## V2Ir3Al (space group P4/mmm), (110) surface, 3.9 Å film
r2SCAN results
calculated band gap: 0.00 eV

## W$_2$V (space group I4/mmm)
PBEsol results
calculated band gap: 0.00 eV

## Sb$_2$Sc$_2$Se$_3$Te$_3$ (space group Cm)
r2SCAN+D3(BJ) results
calculated band gap: 0.63 eV

## Mo3Ru2Ni (space group P-6m2), (11-20) surface, 5.4 Å film
r2SCAN results
calculated band gap: 0.00 eV

## beta-plumbous oxide
evGW0@PBEsol results
calculated band gap: 2.69 eV
observed: band gap = 2.8 eV (massicot)

## LiC$_2$HO$_2$ (space group P$\bar{1}$), (010) face, 4.7 Å thick film
HSE06@PBE results
calculated band gap: 4.29 eV

## Ag3Zn3Ga2 (space group C2/m)
HSE06 results
calculated band gap: 0.00 eV

## Nb2Sn3 (space group Cmce), (110) surface, 11.2 Å film
HSE03 results
calculated band gap: 0.00 eV

## ScSrSb (space group P4/nmm), (100) face, 6.8 Å thick film
MGGAC results
remark: doubtful: so small a gap may close between the k-points
calculated band gap: 0.02 eV

## In$_5$ZnPd$_6$ (space group C2/m), (010) face, 6.8 Å thick film
PBEsol results
calculated band gap: 0.00 eV

## Bi$_2$Sb$_4$Se$_4$Te$_5$ (space group Cm)
N12 results
calculated band gap: 0.15 eV

## Sn$_2$Pb$_3$SeTe$_4$ (space group I4/mmm), (100) face, 6.7 Å thick film
HISS results
calculated band gap: 0.00 eV